DFT (LDA) gives monoclinic Ga4AlP3Sb2(010) surface (space group Cm) (4.0 Å slab) (remark: doubtful: it includes the strain energy of another functional's geometry) an E_surf of 0.65 J/m2.